Simulation summary

We ran LDA on ordered PbSi$_{1.5}$Ge$_{2.5}$ (R3m, No. 160) (cell parameters taken from Sn$_{2}$Si$_{3}$Ge$_{5}$) and found that its density of states within about 0.2 eV of the Fermi level is 0.141 states/eV per atom.
We ran MACE-MPA-0 (machine-learned potential) on SrInSiH (P3m1) and found that its volume is 21.0 Å³ per atom.
We ran r2SCAN+SOC on InNaRb$_{2}$I$_{2}$Cl$_{2}$ (P2/m, No. 10) and found that its energy of formation is -1.60 eV per atom.
We ran LDA on InKC$_{2}$O$_{6}$ (R$\bar{3}$, No. 148) (biaxial ε$_{∥}$ = -0.8%, (0001) plane) and found that its volume is 12.5 Å³ per atom.
We ran HSEsol on NbP$_{2}$ (C2/m, No. 12) (biaxial ε$_{∥}$ = +0.5%, (001) plane) (remark: doubtful: the cell isn't fully relaxed) and found that its computed band gap is 0.00 eV.
We ran HSE12 on MoV$_{2}$O$_{8}$ (Cmm2, No. 35) and found that its computed band gap is 2.64 eV.
We ran r2SCAN on Au$_{6}$Nb$_{2}$Ta (R$\bar{3}$m, No. 166) (at p = 2 GPa) and found that its lowest optical phonon at the zone centre (negative if imaginary) is 52.30 cm⁻¹.
We ran HISS on Sc$_{2}$OS$_{2}$ (Cmc2$_{1}$, No. 36) and found that its computed smallest direct gap is 3.472 eV.
When YLa$_{3}$O (Pm$\bar{3}$m, No. 221) (at p = 0.5 GPa) is calculated with r2SCAN (remark: without LO-TO splitting), the top optical phonon is 269 cm⁻¹.
When PbCs$_{2}$Cl$_{2}$Br$_{2}$ (I4/mmm, No. 139) is calculated with LDA (remark: without LO-TO splitting), the top optical phonon is 221 cm⁻¹.
When ordered Ga$_{0.25}$Al$_{0.75}$As (P$\bar{4}$3m, No. 215) is calculated with PBEsol (remark: without LO-TO splitting), the top optical phonon is 372 cm⁻¹.
We ran r2SCAN on Al$_{4}$SiC$_{4}$ (P6$_{3}$mc, No. 186) (ε_[11$\bar{2}$0] = +1.5%, uniaxial) (remark: doubtful: a label or description may not fit the structure that was computed) and found that its longest distance from Al to its first shell of neighbours is 2.167 Å.
When Ba2ZnSeO6 (Fm-3m) is calculated with r2SCAN+D3(BJ), the computed band gap is 0.21 eV.
When ordered Hg$_{0.5}$Zn$_{0.5}$SnTe$_{2}$ (C2/m, No. 12) is calculated with r2SCAN, the mean distance from the Hg site to its 6 nearest neighbours is 3.100 Å.
When CsCl-type RuSi ([110]–[001] shear strain: +2.25%) is calculated with PET-OMAD-S (machine-learned potential), the lowest optical phonon at the zone centre (negative if imaginary) is 213.9 cm⁻¹.
We ran r2SCAN on ordered Ca$_{0.5}$Sr$_{0.5}$SbAs (Pm, No. 6) (cell parameters taken from BaSrSb$_{2}$As$_{2}$) (remark: doubtful) and found that its density of states within about 0.2 eV of the Fermi level is 0.253 states/eV per atom.